Computed values

Mo in Im-3m, Re substituting for Mo, 1 in 32 | PBE | N(E) within ~0.4 eV of EF 0.691 states/eV per atom
NbSi3C4 in R3m, neutral C monovacancy (V_{C}) (site 2 of 4), simulation box of 32 atoms | r2SCAN (remark: doubtful: the average over energy may be far from the value at the Fermi level itself, and can even change the other way) | N(E) within ~0.4 eV of EF 0.233 states/eV per atom